Simulation summary

According to BLYP, a neutral V_Pd center (4-fold site) in monoclinic AgPd2AuO4 (silver palladium gold oxide) (P2/m, no. 10) (24-atom supercell, elemental reference states) (remark: doubtful: it includes the strain energy of another functional's geometry) has a formation energy of 2.01 eV. At the r2SCAN meta-GGA level, a neutral Ge_Sn center (site 2 of 3) in tetragonal Sn3Ge2 (tin germanide) (I-4m2, no. 119) (30-atom supercell, Sn-rich conditions) shows a formation energy of -0.02 eV. According to HSE06 hybrid DFT, a neutral Te_Se center in monoclinic Sc6PTe3Se2 (C2/m, no. 12) (36-atom supercell, elemental reference states) (remark: doubtful: it includes the strain energy of another functional's geometry) has a formation energy of 1.07 eV. According to mBEEF, a neutral V_Ti center (14-fold site) in orthorhombic Ti3InO (titanium indium oxide) (Cmcm, no. 63) (30-atom supercell, elemental reference states) (remark: doubtful: it includes the strain energy of another functional's geometry) has a formation energy of 1.63 eV. According to HSE06 hybrid DFT, a neutral Ca-on-Sn antisite in Ba4CaSn3O12 (Im-3m) (40-atom cell, from the pure elements) (remark: doubtful: it includes the strain energy of another functional's geometry) has a formation energy of 3.97 eV. At the DFT (PBEsol) level, a neutral v_V center (site 2 of 4) in triclinic CaV4O8 (calcium vanadium oxide) (P1, no. 1) (26-atom supercell, elemental reference states) (remark: doubtful: it relaxed to a cell whose proportions differ from the given one's by over 8%) shows a formation energy of 2.08 eV. At the DFT (PBEsol) level, a neutral Ta vacancy in TiTa2Ru6Al3 (P-3m1) (36-atom cell, from the pure elements) shows a formation energy of 5.35 eV. According to HSE06 hybrid DFT, a neutral V_C center (site 3 of 5) in monoclinic Si6C5Ge (Pm, no. 6) (24-atom supercell, elemental reference states) (remark: doubtful: it includes the strain energy of another functional's geometry) has a formation energy of 3.55 eV.